Calculated properties

Task: estimate the PBE0-D3(BJ)/SMD//B3LYP-D4 result for aqueous-phase scission of the germanium–silicon bond in Ge(SiH3)(OH)2-SiH3 (a molecular model for SiGe) by HF (1 extra explicit H2O, 1 M etchant, direct path, no adduct) (remark: this method missed its lab check).
Answer: Gibbs energy of the reactant complex relative to the separated reactants (25 °C) 13.7 kJ/mol, Gibbs energy of the transition state relative to the separated reactants (Ge-F forms, Ge-Si breaks and H transfer, 25 °C) 186.9 kJ/mol and Gibbs energy of the product complex relative to the separated reactants (25 °C) -9.7 kJ/mol

Q: What does r2SCAN-D4/SMD//B3LYP-D4 give for the aqueous reaction of HF with B(OH)2-OSi(OH)3 (a model cluster for borosilicate glass) that breaks the B–O bond (1 M etchant, 2 more waters treated explicitly, associative channel) (remark: this method missed its lab check)?
A: The Gibbs energy of the reactant complex relative to the separated reactants (25 °C) is 11.3 kJ/mol, the Gibbs energy of the first transition state relative to the separated reactants (B-F forms and H transfer, 25 °C) is 46.9 kJ/mol, the Gibbs energy of the first intermediate relative to the separated reactants (adduct, 25 °C) is 16.9 kJ/mol, the Gibbs energy of the second intermediate relative to the separated reactants (adduct, 25 °C) is 28.7 kJ/mol, the Gibbs energy of the third transition state relative to the separated reactants (B-O breaks, 25 °C) is 38.3 kJ/mol and the Gibbs energy of the product complex relative to the separated reactants (25 °C) is 8.0 kJ/mol.

Q: What does LC-ωPBE-D3(BJ)/SMD//B3LYP-D4 give for Si-Si bond cleavage in Si(SiH3)F2-SiH3 (a cluster model of silicon) by HF2⁻ in aqueous solution (1 M etchant, 6 more waters treated explicitly, associative channel) (remark: this method missed its lab check)?
A: The Gibbs energy of the reactant complex relative to the separated reactants (25 °C) is 22.7 kJ/mol, the Gibbs energy of the first transition state relative to the separated reactants (Si-F forms, 25 °C) is 26.2 kJ/mol, the Gibbs energy of the first intermediate relative to the separated reactants (adduct, 25 °C) is 2.7 kJ/mol, the Gibbs energy of the second transition state relative to the separated reactants (Si-F forms and H transfer, 25 °C) is 40.0 kJ/mol, the Gibbs energy of the second intermediate relative to the separated reactants (adduct, 25 °C) is 17.0 kJ/mol and the Gibbs energy of the third intermediate relative to the separated reactants (with the bond broken and a new group on the center, 25 °C) is 46.8 kJ/mol.

Q: What does r2SCAN-D4/SMD//B3LYP-D4 give for aqueous Sn-O scission with HF2⁻ as the etching species (Sn(OH)3-OSn(OH)3 cluster for SnO2) (with 6 extra explicit water molecules and 1 M etchant, route where the new group first attaches to the metal) (remark: this method missed its lab check; includes the metal's uptake of water; the metal may hold too few waters; forms with a further bridge, which can be much lower, were left out)?
A: The Gibbs energy of the reactant complex relative to the separated reactants (25 °C) is -137.7 kJ/mol, the Gibbs energy of the first transition state relative to the separated reactants (Sn-F forms and H transfer, 25 °C) is -84.8 kJ/mol, the Gibbs energy of the first intermediate relative to the separated reactants (with the bond whole and a new group other than water on the metal, 25 °C) is -148.4 kJ/mol, the Gibbs energy of the second transition state relative to the separated reactants (Sn-F forms, 25 °C) is -106.8 kJ/mol, the Gibbs energy of the second intermediate relative to the separated reactants (with the bond whole and a new group other than water on the metal, 25 °C) is -175.0 kJ/mol and the Gibbs energy of the third transition state relative to the separated reactants (H transfer, 25 °C) is -127.0 kJ/mol.

Q: What does ωB97M-V/C-PCM//B3LYP-D4 give for the Zr–N bond-breaking step in wet etching of surface-oxidized zirconium nitride by aqueous HF with H3O⁺ (Zr(OH)3-NHZr(OH)3 cluster) (pathway with the new ligand coordinating to the metal first, 3 additional explicit waters, preformed etchant complex at 1 mol/L) (remark: this method missed its lab check; includes the metal's uptake of water; the metal may hold too few waters; forms with a further bridge, which can be much lower, were left out)?
A: The Gibbs energy of the reactant complex relative to the separated reactants (25 °C) is -262.7 kJ/mol, the Gibbs energy of the intermediate relative to the separated reactants (with the bond whole and a new group other than water on the metal, 25 °C) is -312.8 kJ/mol, the Gibbs energy of the second transition state relative to the separated reactants (Zr-N breaks and 2 H transfers, 25 °C) is -255.5 kJ/mol and the Gibbs energy of the product complex relative to the separated reactants (25 °C) is -398.1 kJ/mol.

Task: estimate the r2SCAN-D4/SMD//B3LYP-D4 result for the aqueous cleavage of the Si-C bond of Si(OH)2F-CH3 (a cluster model of a low-k organosilicate) by F⁻ with NH4⁺ (3 further explicit waters, etchant at 1 mol/L, its parts already together, associative path) (remark: this method missed its lab check).
Answer: Gibbs energy of the reactant complex relative to the separated reactants (25 °C) 3.6 kJ/mol, Gibbs energy of the first transition state relative to the separated reactants (Si-F forms, 25 °C) 31.0 kJ/mol, Gibbs energy of the intermediate relative to the separated reactants (adduct, 25 °C) 18.8 kJ/mol, Gibbs energy of the second transition state relative to the separated reactants (Si-C breaks and H transfer, 25 °C) 153.4 kJ/mol and Gibbs energy of the product complex relative to the separated reactants (25 °C) -90.1 kJ/mol

Task: estimate the ωB97M-V/C-PCM//B3LYP-D4 result for Si–O bond cleavage in Si(GeH3)3-OH (a cluster model of SiGe) by F⁻ in aqueous solution (1 M etchant, 3 more waters treated explicitly, associative channel) (remark: this method missed its lab check).
Answer: Gibbs energy of the reactant complex relative to the separated reactants (25 °C) 19.9 kJ/mol, Gibbs energy of the first transition state relative to the separated reactants (Si-F forms, 25 °C) 35.4 kJ/mol, Gibbs energy of the intermediate relative to the separated reactants (adduct, 25 °C) 18.7 kJ/mol, Gibbs energy of the second transition state relative to the separated reactants (Si-O breaks and 2 H transfers, 25 °C) 81.1 kJ/mol and Gibbs energy of the product complex relative to the separated reactants (25 °C) 80.7 kJ/mol

Task: estimate the r2SCAN-D4/SMD//B3LYP-D4 result for the aqueous cleavage of the Si-N bond of SiCl(OH)2-NHSiH3 (a cluster model of nitride with leftover Cl) by two HF (3 additional explicit water molecules, 1 M preassociated etchant, associative pathway) (remark: this method missed its lab check).
Answer: Gibbs energy of the reactant complex relative to the separated reactants (25 °C) 18.6 kJ/mol, Gibbs energy of the first transition state relative to the separated reactants (Si-F forms and 2 H transfers, 25 °C) 43.9 kJ/mol, Gibbs energy of the first intermediate relative to the separated reactants (adduct, 25 °C) 4.6 kJ/mol, Gibbs energy of the second transition state relative to the separated reactants (H transfer, 25 °C) 9.7 kJ/mol, Gibbs energy of the second intermediate relative to the separated reactants (adduct, 25 °C) -18.3 kJ/mol and Gibbs energy of the third transition state relative to the separated reactants (Si-N breaks, 25 °C) -1.0 kJ/mol

Q: What does LC-ωPBE-D3(BJ)/SMD//B3LYP-D4 give for the aqueous cleavage of the Si-Sb bond of SiF3-SbH2 (a cluster model of antimony-doped silicon) by HF (1 M etchant, 3 more waters treated explicitly, associative channel) (remark: this method missed its lab check)?
A: The Gibbs energy of the reactant complex relative to the separated reactants (25 °C) is 31.7 kJ/mol, the Gibbs energy of the first transition state relative to the separated reactants (Si-F forms and H transfer, 25 °C) is 34.6 kJ/mol, the Gibbs energy of the first intermediate relative to the separated reactants (adduct, 25 °C) is 8.7 kJ/mol, the Gibbs energy of the second transition state relative to the separated reactants (Si-O forms, 25 °C) is 50.7 kJ/mol, the Gibbs energy of the second intermediate relative to the separated reactants (adduct, 25 °C) is 39.1 kJ/mol and the Gibbs energy of the third transition state relative to the separated reactants (Si-Sb breaks and 2 H transfers, 25 °C) is 56.5 kJ/mol.

Q: What does LC-ωPBE-D3(BJ)/SMD//B3LYP-D4 give for acidic hydrolytic cleavage of the Ge-Ge linkage in the Ge cluster model GeH2(OH)-GeH3 with aqueous H3O⁺ (explicit solvation by 3 extra waters, 1 molar etchant, direct channel, not via an adduct) (remark: this method missed its lab check; probably too high, as the hydronium must stay beside the bond)?
A: The Gibbs energy of the reactant complex relative to the separated reactants (25 °C) is 21.1 kJ/mol, the Gibbs energy of the transition state relative to the separated reactants (Ge-O forms, Ge-Ge breaks and H transfer, 25 °C) is 194.6 kJ/mol and the Gibbs energy of the product complex relative to the separated reactants (25 °C) is 22.1 kJ/mol.

Q: What does PBE0-D3(BJ)/SMD//B3LYP-D4 give for Si–Si scission by aqueous NH4⁺/HF2⁻ in Si(SiH3)2F-SiH3 (Si cluster model) (3 additional explicit water molecules, 1 M preassociated etchant, associative pathway) (remark: this method missed its lab check)?
A: The Gibbs energy of the reactant complex relative to the separated reactants (25 °C) is 19.4 kJ/mol, the Gibbs energy of the intermediate relative to the separated reactants (adduct, 25 °C) is 24.8 kJ/mol, the Gibbs energy of the second transition state relative to the separated reactants (Si-Si breaks and 2 H transfers, 25 °C) is 94.1 kJ/mol and the Gibbs energy of the product complex relative to the separated reactants (25 °C) is -63.8 kJ/mol.

Task: estimate the ωB97M-V/C-PCM//B3LYP-D4 result for the aqueous cleavage of the Hf-N bond of Hf(OH)3-NHHf(OH)3 (a cluster model of the oxidised surface of a nitride of Hf) by OH⁻ (3 further explicit waters, etchant at 1 mol/L, hydrolysis) (remark: this method missed its lab check; includes the metal's uptake of water; the metal may hold too few waters; forms with a further bridge, which can be much lower, were left out).
Answer: Gibbs energy of the reactant complex relative to the separated reactants (25 °C) -261.2 kJ/mol, Gibbs energy of the transition state relative to the separated reactants (Hf-N breaks, 25 °C) -194.7 kJ/mol and Gibbs energy of the product complex relative to the separated reactants (25 °C) -279.1 kJ/mol

Q: What does ωB97M-V/SMD//B3LYP-D4 give for aqueous-phase scission of the indium–arsenic bond in In(OH)2(H2O)-AsH2 (a molecular model for InAs) by HF (no additional explicit H2O molecules, 1 mol/L etchant, path in which the incoming group first binds to the metal) (remark: this method missed its lab check; includes the metal's uptake of water; the metal may hold too few waters)?
A: The Gibbs energy of the reactant complex relative to the separated reactants (25 °C) is -27.1 kJ/mol, the Gibbs energy of the first transition state relative to the separated reactants (2 H transfers, 25 °C) is 67.5 kJ/mol, the Gibbs energy of the first intermediate relative to the separated reactants (with the bond whole and no new group other than water on the metal, 25 °C) is 26.0 kJ/mol, the Gibbs energy of the second transition state relative to the separated reactants (In-F forms and H transfer, 25 °C) is 48.9 kJ/mol, the Gibbs energy of the second intermediate relative to the separated reactants (with the bond whole and a new group other than water on the metal, 25 °C) is 6.7 kJ/mol and the Gibbs energy of the product complex relative to the separated reactants (25 °C) is 21.5 kJ/mol.

Q: What does LC-ωPBE-D3(BJ)/SMD//B3LYP-D4 give for the In–O bond-breaking reaction of In(OH)2(H2O)-OIn(OH)2(H2O) (In2O3 cluster model) in water with NH2OH as the O-nucleophile (with 3 extra explicit water molecules and 1 M etchant, route where the new group first attaches to the metal) (remark: this method missed its lab check; includes the metal's uptake of water; the metal may hold too few waters; forms with a further bridge, which can be much lower, were left out)?
A: The Gibbs energy of the reactant complex relative to the separated reactants (25 °C) is -35.6 kJ/mol, the Gibbs energy of the first transition state relative to the separated reactants (In-N forms, 25 °C) is -21.8 kJ/mol, the Gibbs energy of the first intermediate relative to the separated reactants (with the bond whole and a new group other than water on the metal, 25 °C) is -62.4 kJ/mol, the Gibbs energy of the second transition state relative to the separated reactants (In-O forms and In-N breaks, 25 °C) is -12.7 kJ/mol, the Gibbs energy of the second intermediate relative to the separated reactants (with the bond whole and a new group other than water on the metal, 25 °C) is -43.3 kJ/mol and the Gibbs energy of the product complex relative to the separated reactants (25 °C) is -22.9 kJ/mol.

Task: estimate the LC-ωPBE-D3(BJ)/SMD//B3LYP-D4 result for the aqueous cleavage of the Si-H bond of SiH2(GeH3)-H (a cluster model of SiGe) by HF with H3O⁺ (3 further explicit waters, etchant at 1 mol/L, its parts already together, direct path with no adduct) (remark: this method missed its lab check).
Answer: Gibbs energy of the reactant complex relative to the separated reactants (25 °C) 28.5 kJ/mol, Gibbs energy of the transition state relative to the separated reactants (Si-F forms, Si-H breaks and 3 H transfers, 25 °C) 99.7 kJ/mol and Gibbs energy of the product complex relative to the separated reactants (25 °C) -40.6 kJ/mol

Task: estimate the ωB97M-V/SMD//B3LYP-D4 result for the aqueous cleavage of the Si-Si bond of SiH(OSiH3)2-SiH3 (a cluster model of silicon's native oxide) by acid hydrolysis with H3O⁺ (explicit solvation by 3 extra waters, 1 molar etchant, direct channel, not via an adduct) (remark: this method missed its lab check; probably too high, as the hydronium must stay beside the bond).
Answer: Gibbs energy of the reactant complex relative to the separated reactants (25 °C) 44.5 kJ/mol, Gibbs energy of the transition state relative to the separated reactants (Si-O forms, Si-Si breaks and 2 H transfers, 25 °C) 158.8 kJ/mol and Gibbs energy of the product complex relative to the separated reactants (25 °C) -75.9 kJ/mol